{"formula": "chlorinated m-HfO2(-111) with 2.3 terminal Cl and 6.9 bridging Cl per nm²", "case": "one impact of a neutral 50 eV Ar atom, incident along the normal, aimed at a point 0.1 Å from the highest Hf atom, on a line that passes 0.10 Å from Hf at the top and 1.27 Å from O 1.5 Å below the top, slab at 0 K, depths below the host's highest atom, negative above it", "xc": "r²SCAN molecular dynamics", "remark": "one trajectory, not a mean", "depth of the projectile (at 26 fs) [Å]": -1.31, "depth of the projectile (at 33.8 fs) [Å]": -1.72, "depth of the projectile (at 40.7 fs) [Å]": -2.33, "depth of the projectile (at 47.4 fs) [Å]": -2.96, "depth of the projectile (at 60.6 fs) [Å]": -4.22, "depth of the projectile (at 67.1 fs) [Å]": -4.84}
{"formula": "Si at the Σ11 (332)[1-10] symmetric tilt grain boundary in fcc Al", "case": "substituting for Al 3.0 Å from the boundary plane, one solute atom per 1.12 nm²", "xc": "r2SCAN", "remark": "this method missed its lab check", "segregation energy from a substitutional site in bulk Al (negative if bound) [eV]": -0.06}
{"formula": "nitrogen on the silicon site near the HfO2/silicon(001) interface", "case": "1.8 Å into the Si from interface 1, the upper (001) face of Si against HfO2", "xc": "r2SCAN", "remark": "one site in one model; one charge is only metastable; includes a wider rearrangement of the stack; its rebonding leaves an atom further out short of a bond; the same calculation in HSE06 missed its lab check", "transition level above valence band of Si (-1/-2) [eV]": 2.40}
{"formula": "bare Mo(110) surface", "case": "ordered monolayer of the phosphonic acid C6H2F5O3P (R-PO(OH)2 → RPO3H* + ½ H2, R = pentafluorophenyl), 4.09 molecules per nm², 2 per cell", "xc": "BEEF-vdW on rev-vdW-DF2 geometries", "remark": "not checked against measurements", "reaction energy per molecule (from the uncoated surface and the gas, negative if favourable) [eV]": -2.73, "work function of the uncoated surface [eV]": 4.79}
{"formula": "amorphous SiOCN (hydrogen content 11 at.%, cell composition Si40O40N18C10H14)", "case": "reaction Si-O + H2S → Si-SH + H-O of one molecule with one Si-O bond, at one 1.61 Å bond picked as typical, with the attacked Si bonded to 2 O, 1 N and 1 C, and the leaving O to 2 Si at an angle of 152° to the bond", "xc": "PBE0-D3(BJ) on r²SCAN+rVV10 geometries", "remark": "the glass is a bond-switching model", "theoretical gap of the cell at Γ (before the molecule comes) [eV]": 6.04, "theoretical gap of the cell at Γ (with the molecule beside it, before it reacts) [eV]": 5.74}
{"formula": "TaAl3", "sg": "I4/mmm", "case": "D022 structure, in shear on (110) along [1-10], other stresses relaxed", "xc": "r2SCAN", "remark": "past the first instability in r2SCAN", "distance between the Ta-Al neighbours that the load stretches most (at 17.5% shear strain) [Å]": 3.009, "distance between the Ta-Al neighbours that the load stretches most (at 18.8% shear strain) [Å]": 3.021, "distance between the Ta-Al neighbours that the load stretches most (at 21% shear strain) [Å]": 3.041, "distance between the Ta-Al neighbours that the load stretches most (at 24.5% shear strain) [Å]": 3.073}
{"formula": "aqueous oxidation of the Ge-Ge bond of GeH3-GeH3 (a cluster model of germanium) by H2SO5", "case": "3 further explicit waters, etchant at 1 mol/L, its parts already together, one-step oxidation", "xc": "r²SCAN-D4/SMD//B3LYP-D4", "remark": "this method missed its lab check; the change with temperature is unreliable; B3LYP-D4 and ωB97M-V disagree, so the saddle may be misplaced; ωB97M-V's barriers for Ge and SiGe are far above those from measured etch rates", "log10 of the Eyring rate per bond in s⁻¹ (80 °C, 1 mol/L of preassociated etchant)": -1.7, "log10 of the Eyring rate per bond in s⁻¹ (130 °C, 1 mol/L of preassociated etchant)": -0.8}
{"formula": "wurtzite GaN with 4.17% Dy on the cation sublattice", "case": "stress-free, one quasi-random Ga46Dy2N48 cell, lowest unconstrained path found for polarization reversal in 48 formula units", "xc": "PBEsol", "remark": "not checked against measurements", "switching barrier [meV per formula unit]": 105.4}
{"formula": "Zr", "sg": "P63/mmc", "case": "cleavage on the (10-10) plane, cut between atomic planes 1.87 Å apart", "xc": "r2SCAN", "density of broken bonds [per nm²]": 35.9, "longitudinal elastic stiffness along the plane's normal [GPa]": 153}
{"formula": "a 2-atom Re cluster on bare TiC(100)", "case": "lowest form found, unreacted with the surface", "xc": "RPBE", "remark": "the same calculation in r2SCAN+rVV10 missed its lab check", "binding energy per atom against isolated adatoms (positive if bound) [eV]": 0.39, "energy to detach one atom as an isolated adatom [eV]": 0.78, "energy per atom relative to the bulk metal [eV]": 2.67, "binding energy per atom against free atoms (positive if bound) [eV]": 4.37}
{"formula": "beta-Si3N4", "case": "Ir replacing Si, charge 0, spin 1/2, about Cs symmetry, nucleus: N with 3 Si at 1.72 Å, 4.41 Å from the atom with the most spin", "xc": "DD-PBE0 on HSE06 geometries", "isotropic ¹⁴N hyperfine coupling a [MHz]": 3.73, "axial ¹⁴N hyperfine coupling b (A∥ = a + 2b) [MHz]": 0.82, "quadrupole coupling eQVzz/h of ¹⁴N [MHz]": -2.24, "net spin on the atom (in its Voronoi cell) [electrons]": 0.014}
{"formula": "Si2N2O", "sg": "Cmc21", "case": "vacancy of Si, in its lowest form at each charge", "xc": "HSE06", "remark": "not checked against measurements", "change in formation energy at a hydrostatic volume change of -1.5% (charge 0) [meV]": -136, "change in formation energy at a hydrostatic volume change of +1.5% (charge 0) [meV]": 137, "change in formation energy at -2% biaxial strain in the (001) plane (charge 0) [meV]": -695, "change in formation energy at +2% biaxial strain in the (001) plane (charge 0) [meV]": 645, "change in formation energy at -1% strain under uniaxial stress along [100] (charge 0) [meV]": -2, "change in formation energy at +1% strain under uniaxial stress along [100] (charge 0) [meV]": -11}
{"formula": "SiCl4 adsorbed on Si-terminated tetragonal MoSi2(112) precovered with 1.8 C6H6 per nm²", "case": "1.65 nm² cell", "xc": "rev-vdW-DF2", "net Bader charge on the adsorbate [e]": -0.04, "work function change on adsorption [eV]": -0.03, "highest harmonic wavenumber of the adsorbate [cm-1]": 592}
{"formula": "In-Ga-Zn oxide (amorphous, 2:1:2 metal atomic ratio)", "case": "Zn atom (bonded to 5 O; to 4 O without the defect; 3.91 Å from the defect) at interstitial H (charge +1; as a hydroxyl; nearest metals Zn at 2.3 Å, Ga at 2.5 Å, Zn at 2.5 Å, In at 2.7 Å and Ga at 2.9 Å)", "xc": "r2SCAN", "remark": "not checked against measurements; a learned potential made the glass; without the cell's charged background, about 0.2 eV higher per unit of positive charge; with the core hole its sign may differ", "initial-state Zn 1s binding-energy shift (relative to its element's mean in the defect-free film) [eV]": 0.08, "initial-state Zn 1s binding-energy shift (relative to the same atom without the defect) [eV]": -0.12}
{"formula": "VSi2", "sg": "P6222", "case": "free-standing 0.82 nm diameter [0001] nanowire, 27 atoms per repeat, as V9Si18, 300 K, current along the wire", "xc": "r2SCAN", "remark": "not checked against measurements; magnetic here, unlike the bulk, perhaps spuriously", "ballistic conductance [G₀]": 1.42, "ballistic conductance per cross-sectional area [×10¹⁵ S/m²]": 0.206, "ratio to the bulk's ballistic conductance per area": 0.511, "ratio to the bulk's conductivity (at the same constant relaxation time)": 0.180, "share of the ballistic conductance in the majority spin channel [%]": 67}
{"formula": "In-Ga-Zn oxide (amorphous, 3:1:2 metal atomic ratio)", "case": "In atom (with a share of the trapped electrons; neighbours O at 2.03, 2.13, 2.13, 2.30 and 2.40 Å; nearest metal In at 2.90 Å; 2.17 Å from the defect) at an O vacancy (charge 0; the missing O was bonded to 4 In; nearest metals In at 2.0 Å, In at 2.1 Å, In at 2.2 Å, In at 2.6 Å and Ga at 3.5 Å)", "xc": "LAK on r²SCAN geometries", "remark": "such values missed their lab check, which had only other elements; a learned potential made the glass; includes a lasting rearrangement of the glass", "quadrupole coupling C_Q of ¹¹⁵In [MHz]": 299, "field-gradient asymmetry η": 0.60}